[CCSD(T)//ωB97X-D3(BJ)] gas-phase dissociative electron attachment e⁻ + AlHMeCl → AlHCl⁻ + CH3 (remark: not checked against measurements): thermodynamic threshold (T = 0 K) = 1.91 eV
[r²SCAN with HSE06 band edges] Si, substitutional Br (BrSi), with the pure elements as reservoirs (remark: not checked against measurements): midgap formation energy = 2.94 eV, energetically most favorable charge state, Fermi level halfway between VBM and CBM = 1 e
[HISS] α-Al2O3 [R-3c], interstitial Au, net spin 0 μB at charge +5 and 1 μB at charge +4 (remark: the same atoms are lower as another defect; one charge is never the lowest (negative U); an unsure charge correction; this method missed its lab check): (+4/+5) defect level above the top of the valence band = 0.71 eV, (+4/+5) defect level below the bottom of the conduction band = 8.74 eV
[CCSD(T)//ωB97X-D3(BJ)] dissociative attachment (e + LuI → Lu + I⁻, gas phase) (remark: not checked against measurements; an atom's spin-orbit lowering may be too small): thermodynamic threshold (T = 0 K) = 1.07 eV
[r2SCAN meta-GGA] (321) twin boundary in rutile TiO2 (remark: not checked against measurements; may depend on the cell's size; a lower structure may exist; the boundary is a wide layer): specific grain boundary energy = 0.786 J/m2, boundary excess volume V_xs per unit area = 0.41 Å
[r2SCAN meta-GGA] MgO, B on the Mg site complexed with Ti on the Mg site (BMg–TiMg), charge +2, C1 but nearly Cs symmetry, local vibrational mode: the highest of 4 (remark: its lab check passed, but had no case like this): harmonic vibrational frequency = 1156 cm-1, harmonic local-mode frequency with boron-10 substituted for the defect's boron-11 atom = 1198 cm-1
[rev-vdW-DF2] MoO2Br adsorbed on Mo(110) (remark: this method missed its lab check; some starts fell apart, so it may be short-lived): adsorption energy (negative values indicate binding) = -5.62 eV, E_form using solid Mo and HBr, H2O and H2 gases as references = -3.90 eV
[ωB97M-V//r²SCAN+rVV10] H2S on the chlorinated monoclinic HfO2 (-111) surface (Cl: 2.3 terminal, 6.9 bridging per nm²), coverage 0.76 per nm², intact (remark: not checked against measurements): E_ads (negative for stable adsorption) = -0.27 eV
[DFT (PBEsol)] LiLuSn [P63mc], r2SCAN structure: ρ₀λ product along a (constant mean free path approximation) = 44.4 ×10⁻¹⁶ Ω m², product of bulk resistivity and electron mean free path for current along c, with constant mean free path = 55.1 ×10⁻¹⁶ Ω m², resistivity-mean free path product ρλ in the constant-λ approximation (from the orientationally averaged conductivity) = 47.5 ×10⁻¹⁶ Ω m²
[HSE06 (partly with r²SCAN force constants) + T-matrix and Boltzmann transport] 4H-SiC, Ge on the Si site (GeSi), 4H polytype, hexagonal (h) Si site, neutral, averaged over directions (remark: the same calculation in r2SCAN missed its lab check): defect concentration n_d that lowers κ_L by 10% at room temperature = 5e+18 cm^-3, defect concentration n_d that lowers κ_L by 50% at room temperature = 1e+20 cm^-3
[r²SCAN + Boltzmann transport with a constant mean free path] MoPt2Si3 [Pmc21], r2SCAN structure, axes a < c < b (remark: not checked against measurements): transverse Lorentz-force magnetoresistance Δρ/ρ (mean over three axes, B × MFP = 100 T nm) = 0.62 %, transverse Lorentz-force magnetoresistance Δρ/ρ (mean over three axes, B × MFP = 1000 T nm) = 30 %, orbital Δρ/ρ (B ∥ I, three-axis average, Bℓ = 100 T nm) = 0.19 %, orbital Δρ/ρ (B ∥ I, three-axis average, Bℓ = 1000 T nm) = 6.8 %
[ωB97M-V/SMD//B3LYP-D4 with no outer waters] aqueous conversion of [Bi(NH2OH)(H2O)7]³⁺ (dodecahedral, singlet, ligand bound by 1 O on N, protonated at amine N) to [Bi(NH2OH)(H2O)6]³⁺ (pentagonal bipyramidal, singlet, ligand bound by 1 O on N, protonated at amine N), balanced by liquid water; ligand, in any protonation state: hydroxylamine (remark: not checked against measurements): ΔG⦵ at 25 °C = 6.8 kJ mol⁻¹